First-principles data

We ran HSE06 on ordered BeSe0.375S0.625 (Cm) and found that its E_f is -1.08 eV/atom.

When Sr2ScGaSe5 (Cmc21) is calculated with HSE06, the calculated VBM–CBM gap is 2.24 eV.

When manganese cobalt antimonide (Mn8Co13Sb8) (F-43m) is calculated with r²SCAN, the shear modulus is 82 GPa and the modulus of elasticity in tension is 207 GPa.

We ran r²SCAN on the (100) face of tantalum carbide (Ta26C27) (Fm-3m) and found that its E_surf is 1.50 J/m².

We ran r²SCAN on NiFe2AsTe2 (P63/mmc) (remark: the magnetic order is undecided) and found that its magnetization M is 0.11 μB/atom.

We ran r²SCAN+rVV10 on ordered Hf0.5Zr0.5O2 (P-1) and found that its atomic volume is 11.5 Å³ per atom.

We ran r²SCAN on copper nickel telluride (Cu18Ni4Te15) (P4mm) and found that its atomic volume is 21.5 Å³ per atom.

We ran r²SCAN on Ga23Ge2As12P11(01-13) (P3m1) and found that its E_surf is 0.86 J/m².

When magnesium indium tantalum oxide (Mg2InTaO6) (R3) (ion: Cu, by: interstitial, directions: 1) is calculated with r²SCAN (on a learned potential's structures, which DFT didn't relax again where its forces were small, with any size correction from that potential's own relaxations), the copper interstitial migration energy along the most favorable pathway is 0.96 eV.

When cubic diamond (carbon) is calculated with derived from a search for surface states (r²SCAN) (remark: may differ on a face or cut of like energy), the semilocal Eg(surface)/Eg(bulk) is 45 %.

When CuPSe2 (C2/c) is calculated with r²SCAN+rVV10, the magnetization M is 0.00 μB/atom.

When zirconium nickel antimonide (Zr5NiSb3) (P63/mcm) is calculated with r²SCAN, the calculated VBM–CBM gap is 0.00 eV.

We ran r²SCAN on MgZn3Al4B4O16 (Pm) and found that its atomic volume is 8.7 Å³ per atom.

We ran r²SCAN on hafnium niobium oxide (HfNb4O8) (P63/mmc) and found that its B0 is 171 GPa.

We ran r²SCAN on manganese iron cobalt silicide (MnFeCo4Si2) (P4/mmm) (elements: metals) and found that its lowest formation energy of an AB + BA antisite defect pair is 0.01 eV.

We ran r²SCAN+rVV10 on KBa3Zr3O8F3 (P4/nmm) (treated as non-magnetic) and found that its E_f is -3.69 eV/atom.